DFT results

Compound & Case & Method & Remark & Shortest bond length Co-Co [Å] & Longest bond length Co-Co [Å] & Shortest bond length Co-N (to the adsorbate) [Å] & Longest bond length Co-N (to the adsorbate) [Å] \\
\hline
adsorbate-free Co(0001) & surface Co atom (bonded to 9 Co, and to 2 N of the adsorbate; level with the adsorbate-free surface's top heavy atom) beside intact adsorbed N2O, coverage 1.19 per nm² & r²SCAN+rVV10 & at best metastable, as a reacted form is lower & 2.39 & 2.64 & 2.00 & 2.09 \\